First-principles data

B_C + H near the 4H-SiC/SiO2 interface (polar faces) (in the 4H-SiC, 6.4 Å away from interface 1 with SiO2, Si face (0001)) was studied in hybrid DFT (HSE06) (remark: one site in one model; shallow levels aren't counted; the passivant doesn't stay bonded at the defect), where its favoured charge state with the Fermi energy at the 4H-SiC VBM equals 0.00 e and its stable charge state for EF at the 4H-SiC conduction band minimum equals -2 e.